When Al5Ag3La2 (Ibam, orthorhombic) is calculated with r²SCAN (remark: metallic, and in good metals electrons carry most of the heat), the B/G ratio is 1.89, the longitudinal wave speed cL is 4.90 km/s, the shear sound velocity is 2.73 km/s, the Debye sound velocity vD is 3.04 km/s, the T_Debye is 327 K and the minimal lattice thermal conductivity (k_min) is 0.75 W m-1 K-1.
We ran r²SCAN on Cu4Au3Zn (Immm) (remark: metallic, and in good metals electrons carry most of the heat) and found that its B/G ratio is 3.67, its longitudinal wave speed cL is 3.93 km/s, its shear sound velocity is 1.76 km/s, its Debye sound velocity vD is 1.98 km/s, its T_Debye is 245 K and its minimal lattice thermal conductivity (k_min) is 0.71 W m-1 K-1.
When C10H22Br2N4O2 (P-1, triclinic) is calculated with r2SCAN+rVV10, the B/G ratio is 2.42, the longitudinal wave speed cL is 3.92 km/s, the shear sound velocity is 2.03 km/s, the Debye sound velocity vD is 2.27 km/s, the T_Debye is 327 K and the minimal lattice thermal conductivity (k_min) is 1.0 W m-1 K-1.
We ran r²SCAN on Zr2Co12P7 (P-6) (remark: metallic, and in good metals electrons carry most of the heat) and found that its B/G ratio is 1.94, its longitudinal wave speed cL is 7.14 km/s, its shear sound velocity is 3.95 km/s, its Debye sound velocity vD is 4.40 km/s, its T_Debye is 582 K and its minimal lattice thermal conductivity (k_min) is 1.7 W m-1 K-1.
We ran r²SCAN on CaGeF6 (R-3, rhombohedral) and found that its B/G ratio is 0.67, its longitudinal wave speed cL is 3.31 km/s, its shear sound velocity is 2.34 km/s, its Debye sound velocity vD is 2.54 km/s, its T_Debye is 311 K and its minimal lattice thermal conductivity (k_min) is 0.75 W m-1 K-1.
We ran r2SCAN+rVV10 on AlNaK2As2 (Ibam, orthorhombic) and found that its B/G ratio is 1.60, its longitudinal wave speed cL is 4.13 km/s, its shear sound velocity is 2.41 km/s, its Debye sound velocity vD is 2.68 km/s, its T_Debye is 267 K and its minimal lattice thermal conductivity (k_min) is 0.56 W m-1 K-1.
We ran r²SCAN on VCr8 (I4/mmm) (remark: metallic, and in good metals electrons carry most of the heat) and found that its B/G ratio is 1.13, its longitudinal wave speed cL is 6.21 km/s, its shear sound velocity is 3.96 km/s, its Debye sound velocity vD is 4.35 km/s, its T_Debye is 552 K and its minimal lattice thermal conductivity (k_min) is 1.4 W m-1 K-1.
When RhBa3O5 (P4/mbm, tetragonal) is calculated with r²SCAN, the B/G ratio is 2.86, the longitudinal wave speed cL is 4.29 km/s, the shear sound velocity is 2.10 km/s, the Debye sound velocity vD is 2.35 km/s, the T_Debye is 268 K and the minimal lattice thermal conductivity (k_min) is 0.69 W m-1 K-1.
We ran r²SCAN on In2RuNiLa6 (R-3, rhombohedral) (remark: metallic, and in good metals electrons carry most of the heat) and found that its B/G ratio is 4.13, its longitudinal wave speed cL is 3.10 km/s, its shear sound velocity is 1.32 km/s, its Debye sound velocity vD is 1.50 km/s, its T_Debye is 141 K and its minimal lattice thermal conductivity (k_min) is 0.32 W m-1 K-1.
When Ga5AgTi4 (P4/mmm, tetragonal) is calculated with r²SCAN (remark: metallic, and in good metals electrons carry most of the heat), the B/G ratio is 2.01, the longitudinal wave speed cL is 5.41 km/s, the shear sound velocity is 2.96 km/s, the Debye sound velocity vD is 3.30 km/s, the T_Debye is 393 K and the minimal lattice thermal conductivity (k_min) is 1.0 W m-1 K-1.
We ran r²SCAN on Ag2PdMg5 (Pbam, orthorhombic) (remark: metallic, and in good metals electrons carry most of the heat) and found that its B/G ratio is 3.21, its longitudinal wave speed cL is 4.27 km/s, its shear sound velocity is 2.00 km/s, its Debye sound velocity vD is 2.26 km/s, its T_Debye is 255 K and its minimal lattice thermal conductivity (k_min) is 0.66 W m-1 K-1.
We ran r²SCAN on Sn3Pd2Ca2 (C2/m, monoclinic) (remark: metallic, and in good metals electrons carry most of the heat) and found that its B/G ratio is 2.33, its longitudinal wave speed cL is 4.05 km/s, its shear sound velocity is 2.12 km/s, its Debye sound velocity vD is 2.37 km/s, its T_Debye is 247 K and its minimal lattice thermal conductivity (k_min) is 0.57 W m-1 K-1.
We ran r2SCAN+rVV10 on LuO2H2Cl (P21/m, monoclinic) and found that its B/G ratio is 1.77, its longitudinal wave speed cL is 4.35 km/s, its shear sound velocity is 2.46 km/s, its Debye sound velocity vD is 2.74 km/s, its T_Debye is 364 K and its minimal lattice thermal conductivity (k_min) is 1.0 W m-1 K-1.
We ran r2SCAN+rVV10 on Ga2Mg2Te5 (P-3m1, trigonal) and found that its B/G ratio is 1.78, its longitudinal wave speed cL is 3.32 km/s, its shear sound velocity is 1.88 km/s, its Debye sound velocity vD is 2.09 km/s, its T_Debye is 201 K and its minimal lattice thermal conductivity (k_min) is 0.41 W m-1 K-1.
When Tl2CO3 (C2/m) is calculated with r2SCAN+rVV10, the B/G ratio is 2.52, the longitudinal wave speed cL is 2.25 km/s, the shear sound velocity is 1.14 km/s, the Debye sound velocity vD is 1.28 km/s, the T_Debye is 148 K and the minimal lattice thermal conductivity (k_min) is 0.38 W m-1 K-1.
We ran r²SCAN on Ru5MoZr6 (Cmmm, orthorhombic) (remark: metallic, and in good metals electrons carry most of the heat) and found that its B/G ratio is 2.21, its longitudinal wave speed cL is 5.73 km/s, its shear sound velocity is 3.04 km/s, its Debye sound velocity vD is 3.40 km/s, its T_Debye is 390 K and its minimal lattice thermal conductivity (k_min) is 0.98 W m-1 K-1.